Calculated properties

With r2SCAN, we obtain for a NbZrLaN3(100) slab (P2_1/m) (11.2 Å film) a nearest-neighbor distance averaged over all atoms of 2.204 Å, a vertical distance between the film's topmost and bottommost nuclei of 9.821 Å and a shortest nearest-neighbor distance of 2.049 Å. With PBEsol, we obtain for the neutral Fr vacancy in NbK2FrO4 (I-42m) (32-atom cell, from the pure elements) a defect formation energy of 3.93 eV. Calculations on the (010) surface of DyWB4 (Pbam) (11.6 Å film) with PBEsol yield a net magnetic moment μ of 0.81 μ_B/atom. With PBEsol, we obtain for Ni substituting for Pd (site 2 of 4) in WPd9Zn2 (P4/mmm) (1 in 36) (remark: doubtful) a total spin moment m_s of the cell of 1.057 μB. Calculations on the (010) surface of CoNi5 (Cmmm) (10.4 Å film) with SevenNet-0 (machine-learned potential) yield a γ_surf of 1.97 J m-2. With PBEsol+DMFT, we obtain for Mo on the Al site in CsCl-type iron monoaluminide (1 in 16) a maximum long-time d-shell magnetic moment in the paramagnetic phase of 0.601 μB and a largest instantaneous d-shell magnetic moment of 1.726 μB. With PBEsol, we obtain for a GaZn3Cu(100) slab (Cmcm) (4.3 Å film) a γ_surf of 0.95 J m-2. With BEEF-vdW, we obtain for CoO (P63mc) (remark: not the ground state) a largest local magnetic moment (spin contribution) of 1.165 μB. Experiment gives CoO (rock salt, Fm-3m) an ordered moment of 3.8 μB (for Co).